Computed values

crystal; symmetry; system; method; remark; result
BaAgCuSb2; P4/nmm; -; PET-MAD-S 1.6 (machine-learned potential); -; volume 25.1 Å³ per atom
trigonal Br3 H2 I1 Sc2; P3m1; -; sX-LDA; -; calculated smallest direct gap 2.968 eV
Ta9Ir; C2/m; -; N12; -; density of states within about 0.2 eV of the Fermi level 0.912 states/eV per atom
BaCuPS4; I-4; +1.5% biaxial strain in the (001) plane; HSE06; -; "calculated smallest direct gap 3.451 eV; energy relative to the unstrained cell 1.264 meV/atom; mean in-plane stress, positive in tension 0.579 GPa"
tetragonal Co1 Mn2 Pd1; P4/mmm; -; PBEsol; without LO-TO splitting; highest zone-center phonon 286 cm⁻¹
rhombohedral Bi1 F6 Mo1; R-3; -; WC; doubtful: it includes the strain energy of another functional's geometry; formation energy -2.28 eV per atom
trigonal Cd2 S2 Se1 Zn1; P3m1; -; HSE06@PBE; -; calculated band gap 1.57 eV
hexagonal Ag1 Co1 S2; P63/mmc; -; MACE-MPA-0 (machine-learned potential); -; formation energy -0.26 eV per atom
tetragonal CH4N2Se; P4/nmm; at a pressure of 1 GPa; rev-vdW-DF2; -; volume 11.4 Å³ per atom
tetragonal B2 Ga1 Ir2; I4/mmm; -; SCAN; -; density of states within about 0.2 eV of the Fermi level 0.424 states/eV per atom
tetragonal Ag1 Al3 Hg4; P4/mmm; -; r2SCAN+SOC; -; density of states within about 0.2 eV of the Fermi level 0.356 states/eV per atom
Pb4CdSeTe4; I4/mmm; -; SCAN+rVV10; -; calculated band gap 0.49 eV
tetragonal Al2 Co4 Ta1 Ti1; P4/mmm; -; WC; -; magnetic moment 0.34 μB per atom
orthorhombic Co1 Pt3; Pmmn; -; SevenNet-l3i5 (machine-learned potential); -; bulk modulus 246 GPa
trigonal Co1 H6 Na1 Rb2; P-3m1; -; HSEsol; -; volume 16.2 Å³ per atom
cubic Ga1 Ni1 W6; Pm-3; +1.2% equibiaxial strain in (110); r2SCAN; -; "density 16.78 g/cm³; mean distance to the nearest neighbour 2.544 Å; shortest distance from W to its first shell of neighbours 2.466 Å; longest distance from W to its first shell of neighbours 3.063 Å; strain normal to the (110) plane -1.010 %"